{"formula": "HgIn4Sb4S", "sg": "R3m, #160", "case": "uniaxially strained by -1% along [1-100]", "xc": "r²SCAN", "remark": "without LO-TO splitting", "ω_max(Γ) [cm-1]": 299}
{"formula": "LaMnSi", "sg": "P4/nmm, #129", "case": "at the lattice parameters of LaMnGe", "xc": "r²SCAN", "remark": "doubtful: it relaxed to a cell whose proportions differ from the given one's by over 8%; without LO-TO splitting", "ω_max(Γ) [cm-1]": 266}